DFT results

* Mg2SiO4 (P4/nmm): r2SCAN ρ_calc 2.73 g/cm³, decomposition energy ΔE_d (compound minus competing phases) 279 meV per atom, cohesive energy 5.58 eV/atom [expt.: Mg2SiO4 (forsterite, Pnma): density = 3.22 g/cm³ (theoretical density)]
* ZnCrF4 (P21/c): r²SCAN+U V/N 12.2 Å^3/atom
* (001)-oriented ThCr2Si2C surface (P4/mmm): r2SCAN surface energy 1.89 J m-2
* Al3CrO6 (R3): r²SCAN+U ρ_calc 4.31 g/cm³
* Mn2F5 (Cmcm): r²SCAN+U V/N 14.8 Å^3/atom
* CuRu2O6 (Pbcn): r²SCAN+U V/N 10.5 Å^3/atom
* LaGaTeO6 (Pna21): r2SCAN magnetization M 0.00 Bohr magnetons per atom
* Fe3Se2S (Pmmn): r2SCAN V/N 21.5 Å^3/atom